- Bi2Te3-type In₂Te₃: r²SCAN+rVV10 computed band gap of the free-standing monolayer 0.00 eV
- NiMn2P3O9F3 in Cmc21: r²SCAN+rVV10 magnetization M 0.00 μB/atom
- zirconium tantalum silicide (Zr₇Ta₅Si₆) in P4̄m2: PBE atomic volume 18.5 Å^3/atom
- SrPbO2 in R-3m: HSE06 heat of formation -1.78 eV per atom
- Na₇O₂Cl₃ in I4/mmm: r2SCAN density 2.20 g/cc, energy relative to the most stable decomposition products 19 meV/atom, crystal binding energy relative to isolated atoms 3.14 eV per atom
- KPt3RhO8 in R-3m: r2SCAN density 6.72 g/cc, energy relative to the most stable decomposition products -41 meV/atom, crystal binding energy relative to isolated atoms 4.42 eV per atom
- UAu₂Ga₂ intermetallic in I4/mmm: PBE max. atomic moment 2.46 μB, volume magnetization μ_0M 0.00 T, magnitude of the spin polarization at the Fermi level 0.0 %, magnetic energy difference ΔE = E_other − E_FM (lowest-energy other order) -3.4 meV per magnetic atom
- cesium radium calcium iodide (Cs₂RaCaI₆) in P2₁/c: r²SCAN+rVV10 heat of formation -1.86 eV per atom
- hafnium tungsten nitride (HfW₂N₄) in Pnnm: r2SCAN G 191 GPa, modulus of elasticity in tension 466 GPa
- LiCaBi intermetallic in F4̄3m: HSE06 heat of formation -0.81 eV per atom
- mercury iron fluoride (HgFeF₅) in Immm: r2SCAN magnetization M 0.00 μB/atom
- WTeSe in Pm: r²SCAN+rVV10 atomic volume 23.8 Å^3/atom
- CsEuF3 in Pm-3m: r²SCAN+U, with Eu²⁺ and U = 5 eV bottom of the unoccupied 4f states (r2SCAN+U) 15.3 eV, uppermost filled 4f level position calculated with r2SCAN + Hubbard U 4.8 eV
- Cu₂(AsO₄)Br in P2₁/m: r²SCAN+rVV10 magnetization M 0.00 μB/atom
- strontium cerium oxide (Sr₂CeO₄) in Pbam: derived from the RPA on formation and cohesion (on PBEsol's orbitals) RPA formation energy per O atom -5.76 eV
- copper manganese fluoride (CuMnF₄) in C2/m: HSE06 heat of formation -2.39 eV per atom